Calculated properties

crystal & symmetry & system & method & remark & result \\
\hline
Mg2Ni3P & R-3m & r2SCAN structure & LAK & - & ballistic conductance per area (across the (0001) plane) 1.00 ×10¹⁵ S/m²; ballistic conductance per area (across the (10-10) plane) 0.522 ×10¹⁵ S/m²; ballistic conductance per area (across the (11-20) plane) 0.505 ×10¹⁵ S/m²; ballistic conductance per area (across the (10-11) plane) 0.564 ×10¹⁵ S/m² \\
amorphous SiO$_{2}$ with 4.1 OH/nm² & - & bis(acetylacetonato)dicarbonylruthenium adsorbed on a full inhibitor layer of bis(dimethylamino)dimethylsilane (bound by SiMe2(NMe2)2 + H* → SiC4H12N* + C2H7N; 2.1 per nm²), less one molecule per cell,, surface cell area 1.45 nm² & r2SCAN+rVV10 & not checked against measurements; one patch of a glass that a learned potential made; the reference layer relaxed to a lower form; the slab has a lower form & molecular adsorption energy (negative if bound) -1.08 eV \\
rutile stannic oxide & - & substitutional In impurity at the Sn site, ground-state configuration in each charge state & DD-r2SCAN & not checked against measurements & lowest principal value of the elastic dipole (positive if it expands the crystal) (charge -1, Fermi level at the valence band top) 4.6 eV; middle principal value of the elastic dipole (positive if it expands the crystal) (charge -1, Fermi level at the valence band top) 7.5 eV; highest principal value of the elastic dipole (positive if it expands the crystal) (charge -1, Fermi level at the valence band top) 8.6 eV \\
L12 NbZn$_{3}$ & Pm$\bar{3}$m & r2SCAN-relaxed structure & LAK + Boltzmann transport with a constant mean free path & the same calculation in r2SCAN missed its lab check; the mean Hall coefficient's sign depends on the scattering that is assumed & ordinary weak-field Hall coefficient at 295 K (negative if electron-like) 0.805 ×10⁻¹⁰ m³/C \\
dissociation of AlClI into AlI and Cl in the gas phase & - & - & PBE0-D3(BJ)//ωB97X-D3(BJ) & not checked against measurements & bond dissociation energy at 0 K 3.19 eV \\
baddeleyite (zirconium dioxide) & - & substitutional Cl impurity at the O site complexed with an interstitial H atom, q = 0, 3-coordinate O site, point group C1 & r2SCAN & - & bond length H-Zr (the shortest at the defect, 72-site cell, one k-point) 1.957 Å; net spin moment 0 μB \\
gaseous C2H2 & - & name: acetylene & binary-encounter-Bethe (BEB) theory on Hartree-Fock orbitals with an ωB97M-V threshold & not checked against measurements & total electron-impact ionization cross section at 100 eV 4.29 Å²; total electron-impact ionization cross section at 200 eV 3.37 Å²; total electron-impact ionization cross section at 500 eV 1.96 Å²; total electron-impact ionization cross section at 1000 eV 1.19 Å² \\
amorphous Al$_{2}$O$_{3}$ with 7.2 OH/nm² & - & inhibitor layer of N,N-dimethylaniline (bound by PhNMe2 → PhNMe2*), surface cell area 1.11 nm² & optB88-vdW//r2SCAN+rVV10 & r2SCAN+rVV10 missed its lab check on layers' densities and losses; another form might fill its gaps; one patch of a glass that a learned potential made; the slab has a lower form; this layer may not form & saturation coverage (until sites run out or further molecules gain over 0.5 eV less than the first) 0.9 molecules per nm² \\
HfSi2 & Cmcm & off-center O on Hf's site & PBEsol & not checked against measurements & formation energy relative to that of O's most stable site (extreme Hf-rich limit, where a native defect costs no energy) 2.82 eV; formation energy relative to that of O's most stable site (extreme Si-rich limit, where a native defect costs no energy) 0.00 eV; formation energy relative to that of O's most stable site (chemical potentials midway between their two extremes) 0.97 eV \\
Co(cyclo[CCHCHCHCH]) adsorbed on Si-terminated CoSi2(111) precovered with 2.0 Co(Cp) per nm² & - & 1.49 nm² cell & optB88-vdW//rev-vdW-DF2 & the same calculation in rev-vdW-DF2 missed its lab check on clean surfaces & formation energy (against Co(s), CH4(g) and H2(g)) 5.20 eV \\
clean Cu(111) surface & - & C atom (in CO; bonded to O, and to 3 Cu of the surface) of reacted COS (split into CO (on Cu) and S (on Cu)), surface coverage 1.14 nm⁻² & RPBE ΔSCF on r2SCAN+rVV10 geometries & its lab check passed, but had no case like this; other products may be lower & core-level C 1s binding energy (from the Fermi level, calibrated to one measured line) 285.57 eV \\
zinc blende Ge$_{0.5}$Si$_{0.5}$ & - & substitutional Be impurity at the Si site, ordered structure, -2 charge state, electron-phonon scattering neglected & PBEsol (partly with r2SCAN force constants) + T-matrix and Boltzmann transport & the same calculation in r2SCAN missed its lab check on dopants that give free carriers; the change in the bonds probably reaches beyond the atoms calculated; the real, disordered material conducts heat much less well & threshold defect concentration (lowering the lattice thermal conductivity at 300 K by 10%) 3.3e+19 cm⁻³; threshold defect concentration (lowering the lattice thermal conductivity at 300 K by 50%) 4.2e+20 cm⁻³ \\
Ag (elemental silver) & Fm$\bar{3}$m & freestanding 0.95 nm thick membrane with (111) surface orientation, made, 4 monolayers & PBEsol on rescaled r2SCAN geometries & - & density of states at the Fermi level 0.299 states/(eV atom) \\
elementary step RhCl₃* + Zn* → RhCl₂* + ZnCl* on Rh(111) & - & - & harmonic transition-state theory on RPBE//rev-vdW-DF2 & - & log10 of the forward rate constant in s⁻¹ (200 °C, per site at unit coverages) 11.3; log10 of the forward rate constant in s⁻¹ (300 °C, per site at unit coverages) 11.5; log10 of the forward rate constant in s⁻¹ (400 °C, per site at unit coverages) 11.7; log10 of the backward rate constant in s⁻¹ (300 °C, per site at unit coverages) 6.4 \\
gas-phase dissociative electron attachment e⁻ + GeMe2Br → GeMe2 + Br⁻ & - & - & CCSD(T)//ωB97X-D3(BJ) & not checked against measurements; a structure keeps a stray imaginary mode & thermochemical threshold energy at 0 K -0.76 eV \\
4H-silicon carbide & - & C monovacancy complexed with an interstitial H atom, 4H host, C1-symmetric defect of net charge -1 & PBEsol at r2SCAN's lattice & - & mean distance from H to 2 Si neighbours (for the defect's H, 96-site cell) 1.630 Å \\
two-atom system of uncharged Li and K in free space & - & spin-polarized (unrestricted), lowest state found & scalar-relativistic r2SCAN & - & expectation value of S² (2 Å apart) 0.00; expectation value of S² (2.2 Å apart) 0.00; expectation value of S² (2.4 Å apart) 0.00; expectation value of S² (2.6 Å apart) 0.00; expectation value of S² (2.8 Å apart) 0.00 \\
SiH$_{4}$ on Si-terminated C54 TiSi$_{2}$(111) with a preadsorbed bromine density of 8.8 × 10¹⁴ atoms/cm² & - & supercell area of 1.36 nm² & rev-vdW-DF2 & the surface itself rearranges; the layer rearranges into a lower form than its reference; the layer has a lower arrangement that the search missed; the search may have missed a lower arrangement of the layer; may include a further rebuilding of the surface; the layer is metastable & Si-H bond length within the adsorbate 1.49 Å \\
Pd5GaP & P4/mmm & r2SCAN structure & HSE06 & the lattice has imaginary phonons at 295 K in one or more functionals & ballistic conductance per area (across the (001) plane) 0.227 ×10¹⁵ S/m²; ballistic conductance per area (across the (100) plane) 0.178 ×10¹⁵ S/m²; ballistic conductance per area (across the (110) plane) 0.186 ×10¹⁵ S/m²; ballistic conductance per area (across the (101) plane) 0.188 ×10¹⁵ S/m²; ballistic conductance per area (across the (111) plane) 0.184 ×10¹⁵ S/m² \\
SiCl$_{4}$ on a Ge(100)-(2×1) slab whose dimer atoms each carry one H & - & adsorbed without dissociation, 0.78/nm² & r2SCAN+rVV10 & - & net Bader charge on the adsorbate -0.03 e; vacuum level shift on adsorption -0.03 eV \\
polar orthorhombic (Pca21) HfO$_{2}$ with Zr on 75% of the cation sites & - & fully relaxed, one Zr$_{24}$Hf$_{8}$O$_{64}$ special quasirandom structure (SQS), single-domain, x_1 along the long axis and x_3 along P, with P referenced to fluorite & r2SCAN+rVV10 & - & clamped-ion piezoelectric constant e33 0.65 C/m²; internal-strain part of the piezoelectric constant e33 -2.24 C/m²; clamped-ion elastic constant C33 431 GPa \\
surface step NH$_{3}$* + Cl* → NH$_{2}$* + HCl* on an Mo(110) slab carrying 8.9 preadsorbed Cl atoms per nm² & - & supercell area of 1.12 nm² & RPBE//rev-vdW-DF2 & the layer rearranges into a higher form than its reference, and a lower one may exist; the barrier may be too high, as the path starts above the reactants' lowest state & activation barrier from the separately adsorbed reactants 0.83 eV \\
a-In-Zn-O (cation ratio In:Zn = 1:2) & - & H atom (neighbours Zn at 1.79 Å (which has 4 O), Zn at 1.97 Å (4 O), In at 2.18 Å (5 O); nearest O at 2.37 and 2.52 Å) at interstitial H (charge 0; as H on metal; nearest metals Zn at 1.8 Å, Zn at 2.0 Å, In at 2.2 Å, Zn at 3.1 Å and Zn at 3.1 Å) & HSE06 on r2SCAN geometries & a learned potential made the glass; the structure isn't a minimum in HSE06; this form is never the stable one in HSE06 & isotropic ¹H hyperfine coupling 745 MHz; principal ¹H hyperfine value (smallest in size) 743 MHz; principal ¹H hyperfine value (middle in size) 744 MHz; principal ¹H hyperfine value (largest in size) 748 MHz \\
uncovered W(110) vs. NH$_{2}$/NH-terminated amorphous Si$_{3}$N$_{4}$ (4.3 and 4.3 per nm² respectively) & - & initial uptake of HfCl4 after the inhibitor diethyl disulfide (100 Pa; a full layer wherever it stays), precursor supplied at 10 Pa & transition-state theory on rev-vdW-DF2//r2SCAN+rVV10 (no better than guessing on published processes) & this method missed its lab check on sticking probabilities; first steps on ideal surfaces, not a film's selectivity; one patch of a glass that a learned potential made; the limits are for a further step that takes 1 s or no time; the slab has a lower form; this approach missed its lab check on selectivity; uptake on Si3N4 may be too high; uptake on W(110) is rough & lower limit of log10 of the uptake rate on W(110) over that on Si3N4 (150 °C) -14.5; lower limit of log10 of the uptake rate on W(110) over that on Si3N4 (250 °C) -15.1; lower limit of log10 of the uptake rate on W(110) over that on Si3N4 (350 °C) -15.6; upper limit of log10 of the uptake rate on W(110) over that on Si3N4 (150 °C) -6.3; upper limit of log10 of the uptake rate on W(110) over that on Si3N4 (250 °C) -6.0; upper limit of log10 of the uptake rate on W(110) over that on Si3N4 (350 °C) -5.7 \\